## PH3 adsorbed on fluorinated monoclinic HfO2(001) with 7.6 bridging F per nm², molecular adsorption, coverage 0.95 nm⁻²
r²SCAN+rVV10 results
remark: not checked against measurements; one of several forms of this termination; the surface is metastable, as it has a lower form
adsorption energy (negative if bound): -0.87 eV

## NO/hydroxylated α-Al2O3(0001), bridging OH density 15.3 nm⁻², molecular adsorption, coverage 0.73 nm⁻²
ωB97M-V//r²SCAN+rVV10 results
remark: not checked against measurements
adsorption energy (negative if bound): -0.19 eV

## SiCl4 adsorbed on Si(100)-(2×1), with one F on each dimer atom, coverage 0.85 per nm², intact
HSE06-D3//r²SCAN+rVV10 results
remark: not checked against measurements
adsorption energy (negative if bound): -0.36 eV

## adsorbed HCl on amorphous SiO2 at an OH coverage of 4.1 groups per nm², molecular adsorption, coverage 0.69 nm⁻²
HSE06-D3//r²SCAN+rVV10 results
remark: the same calculation in r2SCAN+rVV10 missed its lab check; one small patch, and a learned potential made the glass; the surface is metastable, as it has a lower form
adsorption energy (negative if bound): -0.49 eV

## SF6 adsorbed on Ir(111), with a quarter layer of O in fcc hollows (2×2), coverage 0.98 per nm², intact
vdW-DF2 results
remark: not checked against measurements
adsorption energy (negative if bound): -0.27 eV

## AlMe3 adsorbed on bare β-Si3N4(0001), molecular adsorption, coverage 0.67 nm⁻²
ωB97M-V//r²SCAN+rVV10 results
remark: not checked against measurements; counts from the monomer, though the vapour can be largely dimers; the surface is metastable, as it has a lower form; at best metastable, as a reacted form is lower in r2SCAN+rVV10
adsorption energy (negative if bound): -2.86 eV

## Ti(OiPr)4 adsorbed on fluorinated β-Ga2O3(010), with 2.9 terminal F and 8.7 bridging F per nm², coverage 0.49 per nm², intact
RPBE-D3//r²SCAN+rVV10 results
remark: not checked against measurements; the surface is metastable, as it has a lower form
adsorption energy (negative if bound): -2.37 eV

## (2,4-dimethylpentadienyl)(ethylcyclopentadienyl)ruthenium adsorbed on bare α-MoO3(010), molecular adsorption, coverage 0.77 nm⁻²
HSE06-D3//r²SCAN+rVV10 results
remark: not checked against measurements; the program warned about an electronic state; electrons probably enter the slab's conduction band, so it's sensitive to the cell and method
adsorption energy (negative if bound): -0.49 eV

## acetic acid adsorbed on bare bixbyite Y2O3(111), molecular adsorption, coverage 0.52 nm⁻²
HSE06-D3//r²SCAN+rVV10 results
remark: at best metastable, as a reacted form is lower in r2SCAN+rVV10
adsorption energy (negative if bound): -1.64 eV

## atomic fluorine on the bare Rh(111) surface, adsorbate density 1.01 nm^-2
RPBE results
remark: the same calculation in r2SCAN+rVV10 missed its lab check
adsorption energy (negative if bound): -3.30 eV
adsorption energy (against half a free F2 molecule): -2.32 eV

## atomic F adsorbed on Co(0001)
rev-vdW-DF2 results
remark: this method missed its lab check
adsorption energy (negative if bound): -4.41 eV
formation energy (against HF(g) and H2(g)): -0.52 eV

## HfCl4 on a suspended single layer of MoSe2, molecular adsorption, coverage 0.66 nm⁻²
ωB97M-V//r²SCAN+rVV10 results
remark: not checked against measurements
adsorption energy (negative if bound): -0.56 eV